- GaAs:Be ([Be] = 10^18.85 cm⁻³, growth temperature 1000 °C, anion share 0.25): our DFT code (r2SCAN) base-10 logarithm of the hole concentration per cm³ 18.85, log₁₀ solid solubility (cm⁻³) 20.44, dopant chemical potential relative to saturation -0.846 eV
- CH3NH2 bound to a mixed Ge–Si dimer on the silicon (100) surface at an applied strain of −1%: PySCF (PBE0-D3) intact-molecule binding energy Eb 1.29 eV, hydrogen transfer barrier 0.933 eV, BE of the dissociated adsorbate 1.97 eV, energy gain from molecular to dissociative adsorption 0.687 eV
- GaAs:Zn ([Zn] = 10^20 cm⁻³, growth temperature 900 °C, anion share 0.7): our DFT code (r2SCAN) base-10 logarithm of the hole concentration per cm³ 20.00, EA − EV 0.0222 eV, log₁₀ solid solubility (cm⁻³) 20.75, dopant chemical potential relative to saturation -0.463 eV
- InP: InP with 1 Si and 2 H added, and 2 In removed, structure fbfd90: our DFT code (PBEsol) energy relative to the starting structure 1.69 eV